Formula & System & Functional & Remark & Result \\
\hline
gas-phase reaction Ru(C2H5)Cp(CO)2 + cyclo[OSiH2OSiH2OSiH2OSiH2] → Ru(OSiH2OSiH2OSiH2OSiH2CH2CH3)Cp(CO)2 & second reactant: a molecular model of a siloxane ring of four Si; surface modeled: silica & transition-state theory with Eckart tunneling on ωB97M-V//ωB97X-D3(BJ) & not checked against measurements; part of the path wasn't followed, so the barrier may be higher & log10 of the rate constant in cm³ molecule⁻¹ s⁻¹ (100 °C, high-pressure limit) -49.1; log10 of the rate constant in cm³ molecule⁻¹ s⁻¹ (200 °C, high-pressure limit) -42.2; log10 of the rate constant in cm³ molecule⁻¹ s⁻¹ (300 °C, high-pressure limit) -37.7; log10 of the rate constant in cm³ molecule⁻¹ s⁻¹ (400 °C, high-pressure limit) -34.5 \\
the gas-phase dissociative ionization e⁻ + W(CO)4(NH3) → W(CO)3(NH3)⁺ + CO + 2 e⁻ & - & ωB97M-V//ωB97X-D3(BJ) & not checked against measurements; far from the other functionals & thermochemical threshold energy at 0 K 8.66 eV \\